{"compound": "zinc titanium nitride", "space_group": "No. 122", "system": "neutral vacancy on the titanium sublattice, 40-atom host supercell", "method": "DD-RSH-CAM", "remark": "doubtful", "theoretical widest DOS gap near the Fermi level EF [eV]": 1.837}
{"compound": "TiNiAl2(11-20)", "space_group": "No. 156", "system": "5.6 Å thick layer", "method": "BEEF-vdW", "remark": "doubtful: it includes the strain energy of another functional's geometry", "surface energy γ [J/m^2]": 1.53}
{"compound": "Co4Al5Si", "space_group": "C2/m", "method": "PET-OMat-S (machine-learned potential)", "lowest optical phonon frequency at Γ (imaginary shown as negative) [1/cm]": 114.9}
{"compound": "Sc4Zn3Si", "space_group": "R-3m", "system": "neutral Sc-on-Zn antisite (next to 8 Sc, 3 Si and 3 Zn), 32-atom cell, from the pure elements", "method": "PET-MAD-S 1.6 (machine-learned potential)", "formation enthalpy [eV]": 1.22}
{"compound": "TaAl6(001)", "space_group": "No. 139", "system": "14.3 Å thick layer", "method": "r2SCAN", "avg. NN distance rNN [Å]": 2.813, "slab thickness d between the centres of the outermost atoms [Å]": 12.48, "minimum atomic pair distance r_min [Å]": 2.813}
{"compound": "Li4CuNBr2", "space_group": "No. 71", "system": "sulfur replacing bromine, 1/10 substitution", "method": "r2SCAN", "length of lattice vector a [Å]": 3.651, "b [Å]": 6.245, "c lattice constant [Å]": 11.80, "mean distance between the dopant and its 6 nearest neighbours [Å]": 2.410, "volume change per atom [%]": -2.239}
{"compound": "TiS2I2", "space_group": "No. 12", "system": "sheet, 1 monolayer", "method": "r2SCAN+SOC", "VBM depth below vacuum [eV]": 5.97}
{"compound": "KSe", "space_group": "P-62m", "system": "neutral Se vacancy (site 1 of 2), 36-atom cell, K-rich", "method": "HSE06", "remark": "doubtful: it includes the strain energy of another functional's geometry", "formation enthalpy [eV]": -1.14}